Calculated properties

## a free-standing (001) film of 6 cation layers cut from tetragonal (P42/nmc) ZrO2, indexed on a 3.6 × 3.6 × 5.2 Å cell, with 4 H2O taken up on each face per 26 Å² cell
r²SCAN on r²SCAN+rVV10 geometries results
remark: not checked against measurements
parent-crystal ΔE vs. bulk monoclinic (P21/c): 79.8 meV per cation